Simulation summary

C4Hf3Mo3Nb2 in P3m1, #156, Ta dopant on a Nb site (Ta_Nb) (next to 3 Hf, 3 Mo and 6 Nb), 25% Ta / vdW-DF2 / density of states within about 0.4 eV of the Fermi energy 0.722 states/eV per atom
In6Pd5 in C2/m, #12, neutral missing Pd atom (v_Pd) (site 2 of 3), 33-atom cell / r2SCAN+D3(BJ)-ATM / density of states within about 0.4 eV of the Fermi energy 0.324 states/eV per atom
Fe3O4 in I41/amd, #141, Bi dopant on a Fe site (Bi_Fe) (4-fold site), 1 in 12 / GGA-PBEsol (remark: doubtful: the cells may be in different spin or electronic states, so their differences needn't come from the stated change) / density of states within about 0.4 eV of the Fermi energy 0.849 states/eV per atom / spin polarization ratio near the Fermi energy -57.43 % / net spin magnetisation per cell 31.46 μ_B / largest atomic spin magnetic moment 3.322 μ_B
Cu2La2O5 in Pbam, #55, Fe dopant on a Cu site (Fe_Cu), 1 in 8 / r²SCAN / density of states within about 0.4 eV of the Fermi energy 0.151 states/eV per atom / largest atomic spin magnetic moment 3.673 μ_B
AlGaLaPd in R3m, #160, Ge dopant on a Ga site (Ge_Ga), 1 in 8 / HSE06 / density of states within about 0.4 eV of the Fermi energy 0.473 states/eV per atom
BIr in P63/mmc, #194, neutral H interstitial (H_i), 32-atom cell / TASK / density of states within about 0.4 eV of the Fermi energy 0.158 states/eV per atom
Al3Cu in I4/mmm, #139, Cd dopant on an Al site (Cd_Al) (site 1 of 2), 1 in 24 / r²SCAN / density of states within about 0.4 eV of the Fermi energy 0.353 states/eV per atom
Pt2Si in P-62m / optB86b-vdW (remark: doubtful) / density of states within about 0.4 eV of the Fermi energy 0.230 states/eV per atom
LaMn4Al8 in C2/m, Pb substituting for Al (10-fold site), 1 in 16 / HSE12s (remark: not the ground state) / density of states within about 0.4 eV of the Fermi energy 0.344 states/eV per atom / spin polarization ratio near the Fermi energy -24.55 % / net spin magnetisation per cell 30.82 μ_B / largest atomic spin magnetic moment 4.267 μ_B
S7SeSn2Ta2 in P3m1, #156 / HSEsol / density of states within about 0.4 eV of the Fermi energy 0.240 states/eV per atom
GaInPd2 in P4/mmm, #123, Cd dopant on an In site (Cd_In), 1 in 8 / v2-sregTM / density of states within about 0.4 eV of the Fermi energy 0.343 states/eV per atom
LaRu4Y in F-43m, #216 / N12 / density of states within about 0.4 eV of the Fermi energy 1.393 states/eV per atom
fluorite-type In2Pt, Pb dopant on a Pt site (Pb_Pt), 1 in 8 / r²SCAN / density of states within about 0.4 eV of the Fermi energy 0.353 states/eV per atom
Bi2K2Sc2Se in I4/mmm, #139, neutral missing Sc atom (v_Sc), 35-atom cell / HISS (remark: doubtful: the cell, or its vacuum, may be too small for this result) / density of states within about 0.4 eV of the Fermi energy 0.241 states/eV per atom
FeHfMnZr in F-43m, #216, neutral Zr on the Fe site (Zr_Fe), 32-atom cell / HSEsol / density of states within about 0.4 eV of the Fermi energy 0.396 states/eV per atom / spin polarization ratio near the Fermi energy -2.31 % / net spin magnetisation per cell 1.071 μ_B / largest atomic spin magnetic moment 0.675 μ_B
Mo2S5Te3V2 in Cm, #8 / r2SCAN+D3(BJ)-ATM / density of states within about 0.4 eV of the Fermi energy 0.486 states/eV per atom